Computed values

When the Ge–C complex (Ge_Si–Cᵢ) in elemental silicon (charge -1, spin 1/2, about Cs symmetry, nucleus: Si with 1 C at 1.80 Å, 2 Si at 2.32 Å and 1 Ge at 2.47 Å, 3.02 Å from the atom with the most spin) is calculated with DD-PBE0 on HSE06 geometries, the net spin on the atom (in its Voronoi cell) is 0.015 electrons.